DFT results

Calculations on the reaction Al* + en(g) → Al(en)* (en = ethylenediamine) at the added Al atom (originally bonded to 5 F) on (01-12) face of α-AlF3 after addition of one AlF3 formula unit (simulation cell with a 1.92 nm² cross-section parallel to the surface) with RPBE//r2SCAN+rVV10 (remark: not checked against measurements) yield a reaction energy of the ligand's uptake of -2.19 eV. Calculations on the reaction Hf(C2H5)3* + F* + Zn(C2H5)2(g) → Hf(C2H5)4* + ZnF(C2H5)(g) at a top Hf atom (originally bonded to 6 F; already out on the surface, 6.3 Å from its lattice site) on fluorinated (-111)-oriented slab of monoclinic HfO2 with 18.3 × 10¹⁴ fluorine atoms per cm² (1.31 nm² cell of a rebuilt version of the surface) with HSE06-D3(BJ)//r2SCAN+rVV10 (remark: not checked against measurements; includes a rearrangement of the surface; the surface has many rebuilt forms, and lower ones may exist; the surface is metastable, as it has a lower form) yield a reaction energy of the ligand's uptake of 1.78 eV. Calculations on the reaction Zr(NMe2)2* + F* + HNMe2(g) → Zr(NMe2)3* + HF(g) at the added Zr atom (originally bonded to 6 F) on β-ZrF4(100) decorated with a single ZrF4 unit (simulation cell with a 1.54 nm² cross-section parallel to the surface) with rev-vdW-DF2//r2SCAN+rVV10 (remark: not checked against measurements; a state may be metastable) yield a reaction energy of the ligand's uptake of 0.44 eV.